Simulation summary

Task: estimate the PBEsol+D3(BJ) result for a neutral Cs vacancy in Cs2LiGaF6 in P-3m1 (30-atom cell).
Answer: net magnetic moment of the simulation cell (spin only) 1 Bohr magnetons and maximum local spin moment 0.063 Bohr magnetons

Q: What does r2SCAN give for substitutional P on the O site (P_O) (site 6 of 6) in ordered In0.5Ga1.5O3 in Cm (site fraction 1/18)?
A: The net magnetic moment of the simulation cell (spin only) is 1 Bohr magnetons and the maximum local spin moment is 0.360 Bohr magnetons.

Q: What does PBE give for a neutral As vacancy in CaBe2As2 in P-3m1 (45-atom cell) (remark: doubtful)?
A: The net magnetic moment of the simulation cell (spin only) is 0.490 Bohr magnetons and the maximum local spin moment is 0.011 Bohr magnetons.

Task: estimate the LDA result for a neutral Cd vacancy in a sheet of CdNiTiTe4 (28-atom cell) (remark: doubtful).
Answer: net magnetic moment of the simulation cell (spin only) 0.040 Bohr magnetons

Task: estimate the HSE06 result for a neutral vacant W site (Vac_W) in ordered W0.5Mo0.5S2 in R3m (24-atom host supercell) (remark: doubtful).
Answer: net magnetic moment of the simulation cell (spin only) 0.000 Bohr magnetons

Task: estimate the WC result for a neutral native Al interstitial (Al_i) in Al3P2As in P1 (24-atom host supercell) (remark: doubtful).
Answer: net magnetic moment of the simulation cell (spin only) 0.000 Bohr magnetons and maximum local spin moment 0.000 Bohr magnetons

Task: estimate the LDA result for a neutral Sc vacancy (site 1 of 3) in YSc2N3 in C2/m (24-atom cell) (remark: doubtful: the moment doesn't fit the electron count, so bands are partly filled on this k-mesh).
Answer: net magnetic moment of the simulation cell (spin only) 1.554 Bohr magnetons and maximum local spin moment 0.172 Bohr magnetons

Task: estimate the PBEsol result for P substituting for O (site 5 of 6) in K2TaNbO6 in Pm (8.33% P) (remark: doubtful).
Answer: net magnetic moment of the simulation cell (spin only) 0.124 Bohr magnetons and maximum local spin moment 0.049 Bohr magnetons

Task: estimate the LDA result for a neutral vacant S site (Vac_S) (site 1 of 4) in Sn3ZrS8 in C2/m (24-atom host supercell).
Answer: net magnetic moment of the simulation cell (spin only) 0.000 Bohr magnetons and maximum local spin moment 0.000 Bohr magnetons

Q: What does PBE give for As substituting for S in a sheet of GaS (under +1.2% of biaxial strain in its plane, 5.56% As)?
A: The net magnetic moment of the simulation cell (spin only) is 1 Bohr magnetons and the maximum local spin moment is 0.167 Bohr magnetons.

Q: What does LAK give for a neutral F interstitial in LiAsF6 in R-3 (32-atom cell)?
A: The net magnetic moment of the simulation cell (spin only) is 1 Bohr magnetons and the maximum local spin moment is 0.748 Bohr magnetons.

Task: estimate the PBEsol result for substitutional S on the Cl site (S_Cl) in hydrophilite (CaCl2) (with 25% sulfur).
Answer: net magnetic moment of the simulation cell (spin only) 1 Bohr magnetons and maximum local spin moment 0.484 Bohr magnetons

Q: What does LDA give for substitutional Pb on the Al site (Pb_Al) in alpha-AlNaO2 (ε_biaxial = +1.2%, strain plane (0001) in the ordered-cell basis, doping level 1/7)?
A: The net magnetic moment of the simulation cell (spin only) is 0.926 Bohr magnetons and the maximum local spin moment is 0.438 Bohr magnetons.

Task: estimate the PBE result for substitutional Sb on the Se site (Sb_Se) (site 3 of 3) in ordered CdSe0.5Te0.5 in P3m1 (site fraction 1/9) (remark: doubtful: the moment doesn't fit the electron count, so bands are partly filled on this k-mesh).
Answer: net magnetic moment of the simulation cell (spin only) 0.556 Bohr magnetons and maximum local spin moment 0.081 Bohr magnetons

Task: estimate the RPBE result for a neutral vacant Fe site (Vac_Fe) in Ga3Fe in P42/mnm (32-atom host supercell) (remark: doubtful: the moment doesn't fit the electron count, so bands are partly filled on this k-mesh).
Answer: net magnetic moment of the simulation cell (spin only) 1.372 Bohr magnetons and maximum local spin moment 0.707 Bohr magnetons

Q: What does PBE give for a neutral vacant Zn site (Vac_Zn) in spinel Ga2ZnO4 in Fd-3m (28-atom host supercell)?
A: The net magnetic moment of the simulation cell (spin only) is 1.996 Bohr magnetons and the maximum local spin moment is 0.386 Bohr magnetons.

Task: estimate the PBE result for Sb substituting for Si in Si2N2O in Cmc21 (1 in 12).
Answer: net magnetic moment of the simulation cell (spin only) 1 Bohr magnetons and maximum local spin moment 0.493 Bohr magnetons

Q: What does r2SCAN give for substitutional Fe on the In site (Fe_In) in ordered Al0.75In0.25N in P-43m (site fraction 1/4)?
A: The net magnetic moment of the simulation cell (spin only) is 5 Bohr magnetons and the maximum local spin moment is 3.864 Bohr magnetons.

Task: estimate the r2SCAN result for a neutral native O interstitial (O_i) in WO3 in P4/mmm (+2% biaxial strain in the (001) plane, 32-atom supercell) (remark: doubtful: the moment doesn't fit the electron count, so bands are partly filled on this k-mesh).
Answer: net magnetic moment of the simulation cell (spin only) 2.41 Bohr magnetons and maximum local spin moment 1.611 Bohr magnetons

Q: What does PBEsol give for a neutral vacant O site (Vac_O) (1-fold site) in MoPO5 in P4/n (28-atom host supercell)?
A: The net magnetic moment of the simulation cell (spin only) is 6.002 Bohr magnetons and the maximum local spin moment is 1.977 Bohr magnetons.

Q: What does PBEsol give for a neutral Ga vacancy in spinel CdGa2O4 in Fd-3m (28-atom cell)?
A: The net magnetic moment of the simulation cell (spin only) is 3 Bohr magnetons and the maximum local spin moment is 0.373 Bohr magnetons.

Q: What does r2SCAN give for a neutral vacant Al site (Vac_Al) in w-AlN (36-atom host supercell)?
A: The net magnetic moment of the simulation cell (spin only) is 3 Bohr magnetons.

Task: estimate the PBE result for substitutional C on the N site (C_N) (next to 2 Sc and 4 Y) in ScYN2 in C2/m (with 6.25% carbon) (remark: doubtful).
Answer: net magnetic moment of the simulation cell (spin only) 0.450 Bohr magnetons and maximum local spin moment 0.251 Bohr magnetons

Task: estimate the PBEsol result for substitutional F on the O site (F_O) in HfO2 in P42/nmc (-3% equibiaxial strain parallel to (001), F doping level 12.5%) (remark: doubtful).
Answer: net magnetic moment of the simulation cell (spin only) 0.201 Bohr magnetons and maximum local spin moment 0.039 Bohr magnetons

Task: estimate the HSE03 result for substitutional Cd on the In site (Cd_In) (next to 1 In and 3 S) in GaIn3Se2S2 in P3m1 (site fraction 1/12) (remark: doubtful).
Answer: net magnetic moment of the simulation cell (spin only) 0.500 Bohr magnetons and maximum local spin moment 0.062 Bohr magnetons

Q: What does PBEsol give for substitutional N on the O site (N_O) in alpha-quartz GeO2 in P3121 (site fraction 1/18)?
A: The net magnetic moment of the simulation cell (spin only) is 1 Bohr magnetons.

Q: What does SCAN give for substitutional In on the Ge site (In_Ge) (site 3 of 5) in ordered Ge2.5Si0.5N4 in Pm (with 10% indium)?
A: The net magnetic moment of the simulation cell (spin only) is 1 Bohr magnetons and the maximum local spin moment is 0.438 Bohr magnetons.

Task: estimate the HSE06 result for In substituting for Ge (site 2 of 3) in SnGe3 in P-3m1 (1 in 24) (remark: doubtful).
Answer: net magnetic moment of the simulation cell (spin only) 0.941 Bohr magnetons

Q: What does r2SCAN+D3(BJ) give for substitutional I on the Se site (I_Se) (site 5 of 7) in ordered AlSe0.875S0.125 in Pm (site fraction 1/14)?
A: The net magnetic moment of the simulation cell (spin only) is 1 Bohr magnetons and the maximum local spin moment is 0.057 Bohr magnetons.

Q: What does PBEsol give for substitutional F on the O site (F_O) (4-fold site) in Sc3PO7 in R3m (with 14.3% fluorine)?
A: The net magnetic moment of the simulation cell (spin only) is 1 Bohr magnetons and the maximum local spin moment is 0.149 Bohr magnetons.

Task: estimate the LDA result for substitutional As on the Si site (As_Si) (site 8 of 9) in ordered Ge0.25Si0.75 in P3m1 (site fraction 1/36) (remark: doubtful).
Answer: net magnetic moment of the simulation cell (spin only) 0.410 Bohr magnetons and maximum local spin moment 0.034 Bohr magnetons

Q: What does PBE give for a neutral vacant Zn site (Vac_Zn) (site 2 of 2) in Zn2CdS3 in R3 (24-atom host supercell) (remark: doubtful: the moment doesn't fit the electron count, so bands are partly filled on this k-mesh)?
A: The net magnetic moment of the simulation cell (spin only) is 1.42 Bohr magnetons and the maximum local spin moment is 0.156 Bohr magnetons.